DFT results

Na₂Au₂Ba₂Te₃Se [P1]
functional: HSE
remark: doubtful: it includes the strain energy of another functional's geometry
energy of mixing ΔE_mix (reference states: NaAuBaSe₂ and NaAuBaTe₂, both in space group P2/c): 4.727 meV atom⁻¹